Crystal; Case; Method; Remark; Result
O-precovered Ru(0001) (0.25 ML, hcp sites, 2×2); C atom (bonded to 2 H and 2 C) of intact adsorbed CpH, coverage 0.99 per nm²; RPBE ΔSCF on r2SCAN+rVV10 geometries; "not checked against measurements; a bond of the surface opens"; core-level C 1s binding-energy shift (relative to C bonded to 2 H and 2 C in gaseous CpH, after adding the adsorbate-free surface's work function) -1.56 eV
clean monoclinic HfO2(-111) surface; "C atom (bonded to 3 H and Si; one of 3 alike) of intact adsorbed SiHMe3, coverage 0.76 per nm²"; r2SCAN ΔSCF on r2SCAN+rVV10 geometries; not checked against measurements; "core-level C 1s binding-energy shift (relative to C bonded to 3 H and Si in gaseous SiHMe3) -0.17 eV; initial-state part of the C 1s shift (relative to C bonded to 3 H and Si in gaseous SiHMe3) 0.85 eV; final-state (screening) part of the C 1s shift (relative to C bonded to 3 H and Si in gaseous SiHMe3) -1.02 eV"
pristine Mo(110); "C atom (bonded to H and 2 C, and to 3 Mo of the surface; one of 2 alike) of intact adsorbed Mo(C6H6)2, coverage 0.89 per nm²"; PBEsol ΔSCF on r2SCAN+rVV10 geometries; "not checked against measurements; partly dissociated, with a bond stretched by over 18%"; core-level C 1s binding-energy shift (relative to C bonded to H, 2 C and Mo in gaseous Mo(C6H6)2, after adding the adsorbate-free surface's work function) -0.74 eV
pristine α-Al2O3(0001); C atom (bonded to 3 H and F) of intact adsorbed CH3F, coverage 0.73 per nm²; r2SCAN ΔSCF on r2SCAN+rVV10 geometries; "not checked against measurements; less sure, as electrons probably drifted into a level that the hole pulls down"; "ΔEB(C 1s) relative to gaseous CH3F (reference C bound to 3 H and F) -0.27 eV; screening (final-state) component of the C 1s XPS shift relative to C bonded to 3 H and F in free CH3F molecules -1.50 eV"